## Ge1 Pt2 Si1 (#26), neutral Ge vacancy (site 1 of 2), 32-atom supercell, referenced to the pure elements
PET-MAD-S 1.6 (machine-learned potential) results
energy of formation: 1.03 eV

## Al7 Ni5 Rh2 (#10), neutral Al vacancy (site 2 of 4), 28-atom supercell, referenced to the pure elements
SOGGA results
energy of formation: 2.93 eV

## Cd5Hg2Se7 (P1), neutral Hg interstitial, 28-atom cell, from the pure elements
r2SCAN+D4 results
energy of formation: 2.04 eV

## Ag1 Al6 Cu1 (#225), neutral Cu vacancy, 32-atom supercell, referenced to the pure elements
TM results
remark: doubtful: it includes the strain energy of another functional's geometry
energy of formation: 0.94 eV

## Cu3 Pd2 (#12), neutral Cu vacancy (site 2 of 2), 30-atom simulation cell, Cu-rich chemical potentials
SevenNet-l3i5 (machine-learned potential) results
energy of formation: 1.11 eV

## PtPbAsO6 (P312), neutral Cu interstitial, 27-atom cell, from the pure elements
SevenNet-l3i5 (machine-learned potential) results
energy of formation: -0.08 eV

## Ge1 Si4 Sn1 (#119), neutral Si vacancy (next to 2 Ge and 2 Si), 30-atom supercell, referenced to the pure elements
N12 results
remark: doubtful: it includes the strain energy of another functional's geometry
energy of formation: 3.44 eV

## Ga5 N4 P1 (#160), neutral interstitial Ga, 30-atom supercell, referenced to the pure elements
DFT-PBEsol results
energy of formation: 3.96 eV

## CaAl2S2Se2 (Cccm), neutral S vacancy, 56-atom cell, from the pure elements
DFT-HSE06 results
energy of formation: 3.64 eV

## As1 B3 N2 (#119), neutral B vacancy (next to 4 N), 30-atom supercell, referenced to the pure elements
DFT-HSE06 results
remark: doubtful: it includes the strain energy of another functional's geometry
energy of formation: 0.41 eV

## Cu1 In2 Nb1 (#123), neutral Nb vacancy, 32-atom supercell, referenced to the pure elements
DFT-HSE06 results
remark: doubtful: it includes the strain energy of another functional's geometry
energy of formation: 0.46 eV

## TaMo3Ge4Si4 (Pm), neutral C interstitial, 24-atom cell, from the pure elements
DFT-PBEsol results
energy of formation: 2.67 eV